Simulation summary

Ru(acac)2(CO)2* → Ru(CH3C(O)CHC(CH2)O)(acac)(CO)2* + H* on Ru(10-15) with 4.1 CH3 nm⁻² preadsorbed, 1.69 nm² cell, acac: acetylacetonate
functional: harmonic transition-state theory on rev-vdW-DF2
remark: this method missed its lab check on clean surfaces' barriers; may be too fast, as any rise to the separated fragments isn't counted
log10 of the rate constant of the forward reaction in s⁻¹ at 200 °C: 5.4
log10 of the rate constant of the forward reaction in s⁻¹ at 300 °C: 6.6
log10 of the rate constant of the forward reaction in s⁻¹ at 400 °C: 7.4